titanite-type CaGe2O5 in C2/c, Ca migration by the vacancy mechanism, charge: 2, path: the easiest; HSE06 on a learned potential's paths; diffusion barrier 3.13 eV
Ag2GeS3 in Cmc21, Ag vacancy diffusion, ion charge: 1, path: the easiest; r2SCAN on a learned potential's paths; diffusion barrier 0.30 eV
Al2InNi3 in P4/mmm, Ni interstitial migration, path: the easiest; r2SCAN on a learned potential's paths; diffusion barrier 0.22 eV
GeO2 (germanium oxide) in P3121, Si interstitial migration, α-quartz, net charge +4; DFT-r2SCAN (remark: The lowest form's or the saddle's largest moves, in the smaller cell and then in HSE06, add up to over 0.8 Å, so HSE06's value is less sure); migration energy along [0 0 1] 1.43 eV; three-dimensional diffusion barrier (upper limit) 1.83 eV
HfZrO4 (hafnium zirconate) in P21, O vacancy diffusion, ion charge: -2, path: the easiest; HSE06 on a learned potential's paths; diffusion barrier 0.66 eV
Y2O3 (yttrium(III) oxide), Ti interstitial migration, bixbyite, net charge +4; CCSD(T) embedded in RPA+ (remark: r2SCAN's barrier changed by -0.51 eV from the smaller supercell to the larger, so it may not be converged in the cell's size; r2SCAN's value in the smaller cell, where this and the later corrections are taken, differs from the larger cell's by 0.52 eV; this method missed its lab check); Em (3D) 1.83 eV
GaP (gallium(III) phosphide) in F-43m, C interstitial migration, zinc-blende, net charge 0; DFT-r2SCAN; Em (3D) 0.81 eV
BeO in P63mc, Cr migration by the interstitial mechanism, wurtzite, charge 0, unpaired electrons: 4; DFT-HSE06; Em (3D) 1.78 eV
BN, Ca migration by the interstitial mechanism, zinc-blende, charge +2; DFT-r2SCAN (remark: In r2SCAN a form with the displaced host atom further from the guest, or the host further rearranged, lies up to 0.3 eV below the lowest compact form; this method missed its lab check); Em (3D) 2.24 eV
LiI (lithium iodide), Li vacancy diffusion, rock-salt, singly negative; DFT-r2SCAN; 1NN hop barrier (d = 4.26 Å) 0.27 eV
GaAs in F-43m, Ti migration by the vacancy mechanism, zinc-blende, on Ga's site, paired with a vacancy of Ga, charge -2; DFT-HSE06; Em (3D) 1.87 eV; highest transition-state energy among solute hops 0.81 eV
ZnO (zinc(II) oxide) in P63mc, H interstitial migration, wurtzite, singly positive; DFT-HSE06; Em (3D) 0.74 eV